r2SCAN meta-GGA predicts that In7Te (Fm-3m) has a Te 5p electron count per atom (filled states) of 4.1 and a Te 5p-band center vs. E_F (occupied states) of -3.06 eV. r²SCAN+U gives BiNiPaO6 (P312) a Bi 6s electron count per atom (filled states) of 1.0, a mean energy of the filled bismuth 6s states measured from the valence band edge of -8.81 eV, a Bi 6p electron count per atom (filled states) of 1.1, a mean energy of the filled bismuth 6p states measured from the valence band edge of -4.41 eV, a Ni 3d electron count per atom (filled states) of 8.2 and a mean energy of the filled nickel 3d states measured from the valence band edge of -2.34 eV. r²SCAN+rVV10 predicts that Cs5GeP3 (Pnma) has a Cs 5p electron count per atom (filled states) of 5.9, a mean energy of the filled cesium 5p states measured from the valence band edge of -9.65 eV, a Ge 4s electron count per atom (filled states) of 1.3, a mean energy of the filled germanium 4s states measured from the valence band edge of -9.22 eV, a Ge 4p electron count per atom (filled states) of 2.6 and a P 3p electron count per atom (filled states) of 4.4. r2SCAN meta-GGA gives TlAlTiO4 (Imm2) a Tl 6s electron count per atom (filled states) of 1.9, a mean energy of the filled thallium 6s states measured from the valence band edge of -2.79 eV, a Tl 6p electron count per atom (filled states) of 0.5, a mean energy of the filled thallium 6p states measured from the valence band edge of -2.18 eV, an Al 3p electron count per atom (filled states) of 0.7 and a mean energy of the filled aluminum 3p states measured from the valence band edge of -3.09 eV.